Formula & Symmetry & Functional & Mean separation ⟨d⟩ between palladium and its 6 closest neighbors [Å] & Mean separation ⟨d⟩ between nickel and its 6 closest neighbors [Å] \\
\hline
Ti5NiPd2Si8 & No. 6 & GGA-PBEsol & 2.504 & 2.407 \\